First-principles data

Task: estimate the DFT-PBEsol result for monoclinic Hf₃Zr₃As₃PN₂ in Cm.
Answer: v_L (polycrystal) 5.759 km s⁻¹, transverse acoustic velocity v_T in polycrystalline form 3.384 km s⁻¹ and elastic-constant Debye temperature T_D 440.4 K